With r2SCAN, we obtain for polar orthorhombic (Pca21) Hf0.5Zr0.5O2 with Sc on 6.25% of the cation sites and H on 3.12% of the anion sites (stress-free, one quasi-random Hf15Zr15Sc2O62H2 cell, uniform polarization reversal with the polar and spacer layers swapping roles) (remark: the same calculation in r2SCAN+rVV10 missed its lab check; another path to the same state is lower; real films switch at far lower fields) an intrinsic coercive field from the path's steepest slope (forward) of 15.7 MV/cm and an intrinsic coercive field from the path's steepest slope (backward) of 12.4 MV/cm. With r²SCAN+rVV10, we obtain for polar orthorhombic (Pca21) ZrO2 with Al on 3.12% of the cation sites and Cl on 1.56% of the anion sites (zero stress, single Zr31AlO63Cl SQS, homogeneous polarization switching via the tetragonal phase) (remark: this method missed its lab check; real films switch at far lower fields) an intrinsic coercive field from the path's steepest slope (forward) of 9.9 MV/cm and an intrinsic coercive field from the path's steepest slope (backward) of 4.7 MV/cm.